Computed values

OH-covered a-SiO2 with 4.1 OH nm⁻², reaction O-H* + Si(OEt)4 → O-Si(OEt)3* + EtOH (first ligand exchange), A = 1.45 nm² per surface cell | HSE06-D3(BJ)//r2SCAN+rVV10 (remark: r2SCAN+rVV10 missed its lab check on barriers; one patch of a glass that a learned potential made) | activation barrier (from the adsorbed state) 1.51 eV | transition-state energy (relative to the separated reactants) -0.11 eV | reverse barrier (from the adsorbed products) 1.49 eV
otherwise H-passivated Si(111) surface, reaction GeH4(g) → GeH3* + H* (dissociative adsorption) at two neighbouring top atoms (bare Si and bare Si), A = 1.15 nm² per surface cell | rev-vdW-DF2//r2SCAN+rVV10 (remark: r2SCAN+rVV10 missed its lab check on barriers) | activation barrier (from the adsorbed state) 0.10 eV | transition-state energy (relative to the separated reactants) -0.31 eV | reverse barrier 2.33 eV
clean Si(001)-(2×1) with a single subsurface Ge dopant atom just under the site, reaction Si2H6(g) → Si2H5* + H* (dissociative adsorption) at the two atoms of one dimer (bare Si and bare Si), A = 2.36 nm² per surface cell | r2SCAN+rVV10 (remark: this method missed its lab check on barriers) | activation barrier (from the adsorbed state) 0.16 eV | transition-state energy (relative to the separated reactants) -0.48 eV | reverse barrier 2.09 eV | overall barrier (largest rise from any state to a later one) 0.16 eV